DFT results

At the RPBE//rev-vdW-DF2 level, the reaction SiH3SiH* → SiH3* + SiH* on Ni-terminated δ-Ni2Si(100) (axes b < a < c) (remark: not checked against measurements) shows a reaction energy (each species adsorbed separately) of -0.46 eV.
According to HSE06-D3(BJ)//r2SCAN+rVV10, the ligand transfer Cl* + H(Me2amd) → Me2amd* + HCl (Me2amd = N,N'-dimethylacetamidinate), which hands Me2amd to a top Cu atom (originally bonded to 4 Cl) on CuCl2(001) (1.67 nm² cell) (remark: not checked against measurements; a lower magnetic state may exist; a surface atom is also pulled from its site; its electronic state is in doubt; the product has a lower form) has a reaction energy (from the separated reactants to the separated products) of 1.94 eV and a desorption energy of the gaseous product of 0.06 eV.
According to r2SCAN+rVV10, the reaction Hf(NMe2)3* → Hf(NMe2)2* + NMe2* (further dissociation; following Hf(NMe2)4 → Hf(NMe2)3* + NMe2*; the grafted Hf is bonded to one N of the surface) on adsorbate-free β-Si$_{3}$N$_{4}$(0001) (1.50 nm² cell) (remark: not checked against measurements; other bonds change too; the initial surface has a lower form) has a reaction energy of 0.92 eV.
According to rev-vdW-DF2//r2SCAN+rVV10, the reaction C2H5* → H* + C2H4(g) (β-hydride elimination; the group's β H atom goes to a surface Ga atom that is bonded to its site) at the two atoms of one dimer (As-C2H5 and bare As) on otherwise clean GaAs(001)-β2(2×4) (the dimer is a top one, 2.55 nm² cell) (remark: not checked against measurements) has a reaction energy (to the separated products) of 1.40 eV, a reaction energy (to the adsorbed products, before desorption) of 1.28 eV and a desorption energy of the gaseous product of 0.13 eV.